Simulation summary

[r2SCAN meta-GGA] amorphous 3:1:2 indium-gallium-zinc oxide, O atom (neighbours Zn at 1.89 Å (which has 4 O), Zn at 1.99 Å (5 O), In at 2.15 Å (5 O), In at 2.39 Å (4 O); 3.57 Å from the defect) at an O vacancy (charge 0; the missing O was bonded to 2 In and 1 Ga; nearest metals In at 1.7 Å, In at 1.9 Å, Ga at 2.3 Å, In at 3.3 Å and In at 3.7 Å) (remark: not checked against measurements; a learned potential made the glass; it may ionize in a larger cell; with the core hole its sign may differ): initial-state O 1s binding energy relative to the average for oxygen in the defect-free film = -0.33 eV, initial-state O 1s core-level shift (CLS) from the same atom's binding energy in the pristine structure = -0.24 eV
[optB88-vdW//PBE0-D3(BJ)] gas-phase reaction CH2C(OH)CHCO → CH2C(O)CHCO + H (remark: not checked against measurements): molar reaction enthalpy at 298 K = 325.7 kJ mol⁻¹
[HSE06 hybrid DFT] O adatom on a freestanding 1T-phase ZrSe2 monolayer (remark: a lower state was found): favored charge state with the Fermi energy at the gap centre = -2 e
[r2SCAN meta-GGA] diamond cubic Si (space group Fd-3m), F–Se defect pair (F_i–Se_Si), charge 0, C1 but nearly Cs symmetry, local vibrational mode: the only one, mainly a stretch of Si-F: mode kinetic energy fraction on the defect F = 0.63, fractional contribution to the mode kinetic energy from a Si neighbour 1.62 Å away from the F of the defect = 0.37, angle of the mode eigenvector to a ⟨111⟩ axis at the defect's fluorine atom = 9 deg
[HSE06 on r2SCAN geometries] interstitial Mo atom in a-SiOₓ (x = 1.5), charge +1, mean over cells (remark: not checked against measurements; the glass is a bond-switching model; an electronic state is unsure; a saddle is unconfirmed): energy barrier to migrate 10 Å from the most stable site = 1.78 eV
[scalar-relativistic MP2] two-atom system of uncharged C and Rh in free space, lowest electronic state found, head-on collision, by centre-of-mass energy (remark: not checked against measurements): internuclear separation at closest approach for E = 3 eV = 1.173 Å, internuclear separation at closest approach for E = 10 eV = 1.095 Å, internuclear separation at closest approach for E = 30 eV = 0.969 Å, internuclear separation at closest approach for E = 100 eV = 0.790 Å, internuclear separation at closest approach for E = 300 eV = 0.609 Å, internuclear separation at closest approach for E = 1000 eV = 0.4051 Å
[r2SCAN meta-GGA] Ta (space group Im-3m), in shear on (112) along [-1-11], other stresses relaxed: min. phonon freq. (10.5% shear strain, small-supercell q-points, excl. Γ acoustic modes, imaginary if < 0) = 1.31 THz, min. phonon freq. (14% shear strain, small-supercell q-points, excl. Γ acoustic modes, imaginary if < 0) = 0.82 THz
[rev-vdW-DF2] CH3CHC on Ru(0001): shortest C–Ru bond length between adsorbate and surface = 2.01 Å, d_max(C-C) within the adsorbate = 1.51 Å, adsorbate C–H bond length = 1.10 Å
[optB88-vdW//rev-vdW-DF2] CHC(O)CFO on Cu(111) (remark: the same calculation in rev-vdW-DF2 missed its lab check): formation energy ΔEf with respect to gaseous CH4, H2O, HF and H2 = 5.49 eV
[r2SCAN+rVV10] Mo(110), with half a layer of O in threefold hollows (2×1), reaction SiMe3(NMe2) → SiMe3* + NMe2* (SiMe3(NMe2) = (dimethylamino)trimethylsilane), 1.12 nm² cell: q_Bader of the reacting Si atom at the transition state = 2.96 e, q_Bader of the reacting N atom at the transition state = -1.23 e
[RPBE on rescaled PBEsol geometries] Al (space group Fm-3m), [011] step on the (100) surface, unreconstructed, one layer high (remark: the same calculation in r2SCAN+rVV10 missed its lab check; not converged with the slab's thickness or the k-mesh): E_step per unit length (extrapolated to L → ∞ from terrace widths L = 4.3–15.6 Å) = 31.7 meV/Å
[transition-state theory with Eckart tunneling on PW6B95-D3(BJ)//ωB97X-D3(BJ)] the gas-phase protolysis Pt(MeCp)(CH3)3 + HI → Pt(CH3)3I + MeCpH, MeCpH: 1-methylcyclopentadiene (remark: the same calculation in ωB97M-V missed its lab check on rates): log10 of the bimolecular rate constant in cm³/(molecule·s) at 100 °C (high-pressure limit) = -22.0, log10 of the bimolecular rate constant in cm³/(molecule·s) at 200 °C (high-pressure limit) = -20.3, log10 of the bimolecular rate constant in cm³/(molecule·s) at 300 °C (high-pressure limit) = -19.2, log10 of the bimolecular rate constant in cm³/(molecule·s) at 400 °C (high-pressure limit) = -18.3
[HSE06 hybrid DFT] interstitial Cl in a stack of amorphous SiO2 between Ru(0001) electrodes with 1.1 more O per nm², 1.9 Å from the electrode's outer plane at interface 1, 10.5×10¹³ per cm² (remark: one site in one model; run without spin; only its sign was checked against measurements): Δφbn (positive if EWF rises) = -0.02 eV
[DD-r2SCAN] beta-Si3N4 (space group P6_3/m), O–C defect pair (ON–CSi), in its lowest form at each charge (remark: not checked against measurements): lowest of the three principal elastic dipole components, charge -1, Fermi level pinned to the VBM (positive = lattice dilation) = -12.7 eV, middle eigenvalue of the elastic dipole tensor, charge state -1, EF at the valence band maximum (positive for lattice expansion) = -7.7 eV, P1 in the -1 charge state for EF = Ev (elastic dipole principal values ordered P1 ≥ P2 ≥ P3, positive for dilatation of the crystal) = 2.9 eV
[transition-state theory on r2SCAN+rVV10] bare TiN(100) slab, reaction HfCl4 → HfCl3* + Cl* at a full inhibitor layer of trimethoxy(propyl)silane (bound by Si(nPr)(OMe)3 → SiC5H13O2* + CH3O*; 1.7 per nm²), 1.78 nm² cell, gas at 10 Pa (remark: not checked against measurements; from a constrained structure, not a true saddle; its electronic state is in doubt; with estimated vibrations): log10 of the site-normalized net reaction rate in s⁻¹ at 150 °C, with competing channels neglected = 4.2, log10 of the site-normalized net reaction rate in s⁻¹ at 250 °C, with competing channels neglected = 4.1, log10 of the site-normalized net reaction rate in s⁻¹ at 350 °C, with competing channels neglected = 4.1
[r2SCAN meta-GGA] amorphous 1:3:2 indium-gallium-zinc oxide, Ga atom (bonded to 4 O; 3.93 Å from the defect) at interstitial H (charge -1; as H on metal; nearest metals Zn at 1.7 Å, Zn at 2.1 Å, Ga at 2.5 Å, In at 3.2 Å and Zn at 3.4 Å) (remark: such values missed their lab check; a learned potential made the glass; usually not the lowest form at this charge): ⁷¹Ga quadrupolar coupling constant C_Q = -21.2 MHz, asymmetry parameter η of the electric field gradient tensor = 0.37
[r2SCAN meta-GGA] cubic diamond (C), As interstitial (As_i): nearest-neighbour As–C distance, charge state +1 = 1.70 Å
[r2SCAN with HSE06 band edges] orthorhombic Ta3N5, S substitutional on N (SN), on the 8f site with 3 Ta neighbours at a mean 2.01 Å (remark: a further charge may be stable; this method missed its lab check): highest stable defect charge state = 1 e, lowest stable charge state = 0.00 e
[r2SCAN+rVV10] NF3 on unpassivated, bare Ti(0001), coverage 0.84 per nm², intact (remark: the slab's magnetism is unchecked; the slab's magnetism is probably much exaggerated; at best metastable, as a reacted form is lower in r2SCAN+rVV10): distortion energy of the surface on adsorption = 0.04 eV, adsorbate contribution to the deformation energy = 0.00 eV, adsorbate-surface interaction energy E_int at the adsorbed geometry = -0.34 eV, dispersion component of the adsorption energy from the nonlocal correlation functional = -0.18 eV, ΔZPE of adsorption = -0.01 eV, ω_max of the adsorbate (harmonic) = 852 1/cm
[GGA-PBEsol] Pca2₁ Hf0.5Zr0.5O2 with 3.12% Ba on cation sites, compensated by vacancies on 1.56% of O sites, stress-free, one quasi-random Zr16Hf15BaO63 cell, uniform polarization reversal with oxygen crossing the cation planes, through Pbcm (remark: not checked against measurements): switching barrier Eb = 144.2 meV per formula unit, energy of the polarization-reversed state with respect to the starting state, for a fixed dopant arrangement = 0.6 meV per formula unit, Ps = ΔP/2 along the c axis = 64.1 μC/cm2
[HSE06 hybrid DFT] N_O in a-InGaZnO4, at an O site originally bonded to Zn at 1.92 Å, Zn at 1.95 Å, In at 2.09 Å, Zn at 2.22 Å (remark: a learned potential made the glass; not checked against measurements, and a related check on crystals missed; a single hole may be bound too weakly; one site in one model): Ec − ε(0/1+) = 0.96 eV, Ec − ε(1-/0) = 0.56 eV, ε(0/1+) − Ev = 1.61 eV, ε(1-/0) − Ev = 2.01 eV
[DD-PBE0 on HSE06 geometries] beta-Ga2O3, O–Al defect pair (O_i–Al_Ga), charge -1, spin 1/2, on the Ga site with 6 O at a mean 2.00 Å, about C1 symmetry, nucleus: Ga with 6 O at 1.93 to 2.15 Å, 2.54 Å from the atom with the most spin (remark: this charge is never the stable one; the isotropic part lacks core polarization): ⁶⁹Ga isotropic hyperfine coupling = -31.0 MHz, axial hyperfine coupling constant b of ⁶⁹Ga (with A∥ = a + 2b) = -0.85 MHz
[ωB97M(2)//PBE0-D3(BJ)] gas-phase reaction ZrF4(PMe3) → ZrF4 + PMe3 (remark: not checked against measurements): enthalpy of bond dissociation at 298 K = 80.4 kJ mol⁻¹
[ωB97M-V/C-PCM//B3LYP-D4] the aqueous cleavage of the Si-N bond of Si(NH2)F2-NHSiH3 (a cluster model of silicon nitride) by HF, 3 further explicit waters, etchant at 1 mol/L, associative path (remark: this method missed its lab check; ωB97M-V's Si-N barriers are far below those from measured etch rates): effective activation Gibbs energy at 25 °C (maximum rise above the lowest preceding minimum, reactants included) = 42.8 kJ mol⁻¹, log10 of the pseudo-first-order Eyring rate constant per bond in s⁻¹ at 25 °C and 1 mol/L etchant = 5.3